Crystal; Space group; System; Functional; Remark; Result
TaTiHf5MgN10; Cm; He in an interstitial position (He_i); r²SCAN; -; "binding energy of one added He atom -1.19 eV; volume that one added He atom takes up 7.6 Å³; change of the cell's net moment with one He atom added 0.00 μB"
Ti7N8; Fm-3m; He in an interstitial position (He_i); r²SCAN; in a cell of 15 atoms; "binding energy of one added He atom -1.10 eV; volume that one added He atom takes up 2.1 Å³"